Simulation summary

a learned potential, on slabs that it relaxed and DFT didn't gives Zr2RhCu in P21/m an area-weighted surface energy of the Wulff shape (MLIP-relaxed slabs, no DFT relaxation) of 2.07 J/m^2, an area fraction of the dominant facet family in the Wulff shape (MLIP-relaxed slabs, no DFT relaxation) of 15 %, an equilibrium morphology flatness from MLFF-optimised slabs without DFT re-optimisation of 1.04, an elongation of the equilibrium crystal shape from slabs relaxed with a machine-learned potential rather than DFT of 1.05 and a Wulff particle sphericity Ψ (surface slabs relaxed by a machine-learning force field, not DFT) of 0.96.